First-principles data

Compound & Space group & Case & Theory & Remark & Result & experiment \\
\hline
hafnium titanium carbide (HfTi$_{2}$C$_{3}$) & P-3m1 & Zr$_{Hf}$ center, 1 in 4 & r²SCAN & - & N(E) within ~0.4 eV of E$_{F}$ 0.133 states/eV per atom & - \\
ordered Hf$_{0.5}$Ti$_{1.5}$N & Amm2 & (010) slab, 6.9 Å film & rev-vdW-DF2 & - & N(E) within ~0.2 eV of E$_{F}$ 0.826 states/eV per atom & - \\
tantalum molybdenum nitride (TaMoN$_{2}$) & P-6 & - & revPBE & - & N(E) within ~0.4 eV of E$_{F}$ 0.512 states/eV per atom & - \\
ordered Sn$_{0.25}$Si$_{0.75}$ & R3m & (11-20) slab, 6.0 Å film, hydrogen-capped & WC & - & ionisation energy 4.75 eV & - \\
intermetallic Mo$_{2}$CuAl$_{5}$ & P4/mmm & Mo-site vanadium (next to 8 Al and 4 Cu), 25% V & GGA-PBE & doubtful & N(E) within ~0.4 eV of E$_{F}$ 0.312 states/eV per atom & - \\
intermetallic PtSn & - & (10-10) slab, about 7 Å thick, with Pb for the outermost Sn & r²SCAN & - & N(E) within ~0.2 eV of E$_{F}$ 0.399 states/eV per atom & - \\
pyrite FeSe$_{2}$ & - & (001) slab, 11.4 Å film & GGA-PBE & doubtful & electron affinity 4.29 eV & - \\
NbCrN & P4/nmm & (100) surface, 6.0 Å film & r²SCAN & doubtful: it includes the strain energy of another functional's geometry & E$_{surf}$ 3.31 J/m^2 & - \\
ordered GeI$_{1.25}$Br$_{0.75}$ & - & freestanding sheet & HSE & doubtful & electron affinity 3.57 eV & - \\
ferroelectric orthorhombic HfO$_{2}$ & - & (100) slab, 5.3 Å film & HSE06@PBE & - & ionisation energy 8.52 eV & - \\
rutile SnO2 & P42/mnm & (100) surface, 7.2 Å film & r²SCAN & - & ionisation energy 8.34 eV & SnO2 (P42/mnm): ionisation energy = 8.6 eV \\
intermetallic CoFe & Cmmm & (010) slab, 11.9 Å film & GGA-PBEsol & - & work function φ 5.02 eV & - \\
intermetallic Mn$_{2}$IrPt & C2/m & - & GGA-PBEsol & not the ground state & formation energy per atom -0.15 eV/atom & - \\
CuO & P42/mmc & - & GGA-PBE & - & N(E) within ~0.2 eV of E$_{F}$ 0.563 states/eV per atom; average electron speed at the Fermi level 2.915 10⁵ m/s & - \\
tetragonal O$_{3}$SrTi & I4/mcm & (100) slab, 11.1 Å film & r²SCAN & - & electron affinity 3.58 eV & O3SrTi (perovskite, Pm-3m): electron affinity = 4.1 eV \\
ordered Al$_{0.125}$Ga$_{0.875}$N & P3m1 & - & HSE06@PBE & - & calculated energy band gap 3.22 eV & - \\
intermetallic Mg$_{2}$AgAu & P4/mmm & - & WC & doubtful: it includes the strain energy of another functional's geometry & ΔE$_{mix}$ vs. Pm-3m MgAu and Pm-3m MgAg -5.930 meV per atom & - \\
AlAsGaN & R3m & Si$_{Ga}$ center, 1 in 7 & GGA-PBE & doubtful & substitution energy -0.06 eV & - \\
Hf2S2TeSe & - & sheet & HSE & - & calculated energy band gap 0.70 eV & - \\
As$_{6}$In$_{7}$Sb & I-4m2 & - & GGA-PBEsol & - & elastic stiffness coefficient c$_{33}$ 73.14 GPa; elastic stiffness coefficient c$_{44}$ 32.78 GPa; ν$_{H}$ 0.299; calculated Vickers hardness (empirical relation) 3.745 GPa & - \\
OsSbSe & P2$_{1}$/c & (001) slab, 11.8 Å film & r²SCAN & - & work function φ 4.70 eV & - \\
Cd$_{2}$O$_{4}$Si & Pbam & - & MACE-MPA-0 (machine-learned potential) & - & formation energy per atom -1.78 eV/atom & - \\
Gd2O3 & Ia-3 & N substituting for O, 1 in 24 & SevenNet-0+D3(BJ) (machine-learned potential) & - & substitution energy 4.81 eV & - \\
Cd4SSeTe2 & Pmm2 & - & GGA-PBEsol & - & CBM effective mass 0.05 m_e & - \\